Calculated properties

Calculations on one impact of a neutral 6.8 eV Xe atom on clean (111) surface of platinum (snapshot at maximum force on the projectile, 45° off normal, 0 K slab, initial line of flight 1.59 and 1.69 Å from two outermost-layer Pt atoms) with r²SCAN molecular dynamics (remark: one trajectory, not a mean) yield a projectile force F_proj of 8.5 eV/Å, a distance between the projectile and the nearest Pt atom of 2.24 Å, a vertical distance of the projectile below the host's top atom (negative above it) of -1.90 Å and an Ek(projectile) of 3.93 eV. With r²SCAN molecular dynamics, we obtain for one impact of a neutral 15 eV Ar atom on Cl/Si(100)-(2×1) (two Cl per dimer, one on each atom) (incident along the normal, aimed at a point 0.1 Å from the highest atom, which is Cl, on a line that passes 0.10 Å from Cl 1.9 Å above the top and 0.67 Å from Si at the top, slab at 0 K, at the moment of the greatest force on the projectile) (remark: one trajectory, not a mean) a projectile force F_proj of 23.0 eV/Å, a distance between the projectile and the nearest Cl atom of 1.77 Å, a vertical distance of the projectile below the host's top atom (negative above it) of -3.46 Å and an Ek(projectile) of 3.34 eV.